Compound	Symmetry	Case	Functional	Remark	Ionization energy [eV]
AsSbSe2Te	#160	free-standing 2D crystal, thickness 1 layer	PBE+D3(BJ)	doubtful	5.42